DFT results

At the rVV10 level, a two-dimensional structure of VCr$_2$Se$_2$Te$_4$ in C2/m (layer count 1) shows an average nearest-neighbor distance of 2.595 Å, a thickness t measured between outermost atomic centres of 3.628 Å, a lattice parameter along the a axis of 3.611 Å and a b-axis lattice constant of 18.79 Å. At the GGA-PBEsol level, a (110)-oriented film of CoPt (about 11 Å thick, with palladium in place of the outermost platinum) shows an average nearest-neighbor distance of 2.540 Å, a thickness t measured between outermost atomic centres of 9.433 Å and a substituent–host NN distance in the slab of 2.585 Å. According to r2SCAN+D3(BJ), a two-dimensional structure of 1T-TiTe$_2$ in P-3m1 (thickness of 5 layers) has an average nearest-neighbor distance of 2.763 Å, a thickness t measured between outermost atomic centres of 29.86 Å and an average interlayer distance d of 6.609 Å. According to GGA-PBEsol, the (001) surface of rock-salt TiC in Fm-3m (12.9 Å film) has an average nearest-neighbor distance of 2.109 Å, a geometric slab thickness excluding atomic radii of 10.81 Å and a shortest interatomic distance of 2.062 Å. At the GGA-PBE level, RuRhCo$_2$(110) in P4/mmm (5.6 Å thick) shows an average nearest-neighbor distance of 2.534 Å, a geometric slab thickness excluding atomic radii of 3.792 Å and a shortest interatomic distance of 2.504 Å. At the GGA-PBE level, orthorhombic CuS(001) in Cmcm (13.7 Å thick) shows an average nearest-neighbor distance of 2.218 Å, a geometric slab thickness excluding atomic radii of 10.90 Å and a shortest interatomic distance of 2.181 Å. At the PBE+D3(BJ) level, a sheet of Cu2Sb2Se5 in P-3m1 (2 layers) shows an average nearest-neighbor distance of 2.660 Å, a thickness t measured between outermost atomic centres of 27.59 Å and an average interlayer distance d of 15.09 Å. According to DFT-LDA, WC-type NbN(11-20) (8.7 Å thick) has an average nearest-neighbor distance of 2.131 Å, a geometric slab thickness excluding atomic radii of 7.120 Å and a shortest interatomic distance of 2.033 Å. According to GGA-PBEsol, Au$_3$In$_2$Ga$_4$(0001) in P-3m1 (10.8 Å thick) has an average nearest-neighbor distance of 2.659 Å, a geometric slab thickness excluding atomic radii of 8.895 Å and a shortest interatomic distance of 2.604 Å. According to GGA-PBEsol, the (11-20) surface of In3AlN4 in P3m1 (8.6 Å film) has an average nearest-neighbor distance of 2.015 Å, a geometric slab thickness excluding atomic radii of 7.236 Å and a shortest interatomic distance of 1.800 Å. According to GGA-PBE, the (11-20) surface of MgZnTe2 in P3m1 (11.2 Å film) has an average nearest-neighbor distance of 2.690 Å, a geometric slab thickness excluding atomic radii of 9.618 Å and a shortest interatomic distance of 2.594 Å. According to r2SCAN+D3(BJ), a two-dimensional structure of Ga$_2$TeSe in R3m (layer count 1) has an average nearest-neighbor distance of 2.497 Å, a thickness t measured between outermost atomic centres of 4.844 Å and a lattice parameter along the a axis of 3.917 Å.